When P_N in La3NTe3 in #12 (substituted fraction x = 1/4) is calculated with optB88-vdW (remark: doubtful: it includes the strain energy of another functional's geometry), the substitution energy E_sub is 2.34 eV.
When Pd substituting for Pt (site 1 of 4) in CoPt7Ni6 in C2/m (1 in 21) is calculated with r2SCAN, the substitution energy E_sub is 0.26 eV.
When As_O in 3R-CuAlO2 (substituted fraction x = 1/14) is calculated with r2SCAN+D3(BJ)-ATM, the substitution energy E_sub is 8.99 eV.
When O substituting for N (site 5 of 8) in YSc4In3N8 in Pm (1 in 16) is calculated with optB88-vdW (remark: doubtful: it includes the strain energy of another functional's geometry), the substitution energy E_sub is -2.31 eV.
When Pb_Sn (site 3 of 3) in PdSn4 in #12 (substituted fraction x = 1/24) is calculated with LDA (remark: doubtful: it includes the strain energy of another functional's geometry), the substitution energy E_sub is 0.23 eV.
We ran vdW-DF3-opt2 on Zr_Ta in baddeleyite-type TaNO (substituted fraction x = 1/8) (remark: doubtful: it includes the strain energy of another functional's geometry) and found that its substitution energy E_sub is 0.33 eV.
We ran LDA on Zn_Al in Cu2Al2S3Se in #5 (substituted fraction x = 1/8) (remark: doubtful: it includes the strain energy of another functional's geometry) and found that its substitution energy E_sub is 1.35 eV.
We ran r2SCAN+rVV10 on Cl substituting for S (site 2 of 4) in SnBi4S7 in P-3m1 (1 in 21) (remark: doubtful) and found that its substitution energy E_sub is -0.18 eV.
When Se_S in Sr2SnO2S2 in #12 (substituted fraction x = 1/8) is calculated with SevenNet-l3i5 (machine-learned potential), the substitution energy E_sub is 0.22 eV.
When Fe_V in B2 VRu (substituted fraction x = 1/16) is calculated with r2SCAN (remark: doubtful: the cells may be in different spin or electronic states, so their differences needn't come from the stated change), the substitution energy E_sub is -0.63 eV.
We ran HSE06 on Pt_In (6-fold site) in In3Se4 in #166 (substituted fraction x = 1/12) (remark: doubtful: it includes the strain energy of another functional's geometry) and found that its substitution energy E_sub is -0.01 eV.
When Ag_Rh (site 2 of 2) in HfRh6Sb in #123 (substituted fraction x = 1/24) is calculated with r2SCAN+SOC (remark: doubtful: it includes the strain energy of another functional's geometry), the substitution energy E_sub is 1.06 eV.
We ran SevenNet-l3i5 (machine-learned potential) on Au_Zn in Ti2TaZn6 in #191 (substituted fraction x = 1/18) and found that its substitution energy E_sub is -0.21 eV.
When Sb_Se in CdZn7S7Se in #156 (substituted fraction x = 1/4) is calculated with PET-OMat-S (machine-learned potential), the substitution energy E_sub is 2.04 eV.
We ran r2SCAN on Zr_Ti in TiNbCo5Al in #123 (substituted fraction x = 1/4) and found that its substitution energy E_sub is 1.00 eV.
We ran PBEsol on Ni_Pt in YPt2Cu in #123 (substituted fraction x = 1/16) and found that its substitution energy E_sub is 1.23 eV.
When Pb_Mg in spinel Mg2GeO4 (substituted fraction x = 1/16) is calculated with vdW-DF3-opt2, the substitution energy E_sub is 6.18 eV.
We ran PET-OMat-S (machine-learned potential) on Ni_Zn in CaZnGe in #194 (substituted fraction x = 1/8) and found that its substitution energy E_sub is 0.22 eV.
When Cd substituting for Si (next to 3 Co and 6 Ti) in TiCoSi in P-62m (1 in 9) is calculated with PBEsol, the substitution energy E_sub is 3.70 eV.
We ran PBEsol on Na_Ba (12-fold site) in Ba3SrNb2O9 in #164 (substituted fraction x = 1/9) (remark: doubtful: the cell's symmetry or starting geometry may have kept it from a lower structure) and found that its substitution energy E_sub is 5.04 eV.
When Se_Cl (6-fold site) in CsLiCl2 in #129 (substituted fraction x = 1/16) is calculated with HSE06 (remark: doubtful: it includes the strain energy of another functional's geometry), the substitution energy E_sub is 3.40 eV.
When Zr_Y in LaYAgZn in #99 (substituted fraction x = 1/8) is calculated with r2SCAN+SOC (remark: doubtful: it includes the strain energy of another functional's geometry), the substitution energy E_sub is 0.78 eV.
We ran r2SCAN+rVV10 on C_O in pyrite-type PbO2 (substituted fraction x = 1/16) and found that its substitution energy E_sub is 3.84 eV.
When Zr substituting for Y in KYSiS4 in P21 (1 in 4) is calculated with r2SCAN+D3(BJ), the substitution energy E_sub is 2.33 eV.
We ran HSE06 on Na substituting for Ge in stannite Cu2CdGeSe4 in I-42m (1 in 4) (remark: doubtful: it includes the strain energy of another functional's geometry) and found that its substitution energy E_sub is 2.21 eV.
When Cl_I (site 1 of 2) in a sheet of ZrI2 (substituted fraction x = 1/24) is calculated with SevenNet-0 (machine-learned potential), the substitution energy E_sub is -0.85 eV.
When Na_Ta in Ta2O5 in #65 (substituted fraction x = 1/8) is calculated with r2SCAN, the substitution energy E_sub is 12.62 eV.
When In_Y in T-YNbO4 (substituted fraction x = 1/8) is calculated with r2SCAN+rVV10+SOC, the substitution energy E_sub is 6.21 eV.
When Ti substituting for Ca in Ca2Al2O5 in Ima2 (1 in 8) is calculated with PBEsol, the substitution energy E_sub is 3.14 eV.
We ran vdW-DF-cx on Ga_W in HfWSi in #62 (substituted fraction x = 1/8) (remark: doubtful: it includes the strain energy of another functional's geometry) and found that its substitution energy E_sub is 1.08 eV.
We ran HSE06 on Ta_Hf (12-fold site) in Hf6VAs2 in #157 (substituted fraction x = 1/18) (remark: doubtful: it includes the strain energy of another functional's geometry) and found that its substitution energy E_sub is -0.07 eV.
We ran AM05 on Ta_Ti in Ti2MoSb in #123 (substituted fraction x = 1/16) (remark: doubtful: it includes the strain energy of another functional's geometry) and found that its substitution energy E_sub is 0.68 eV.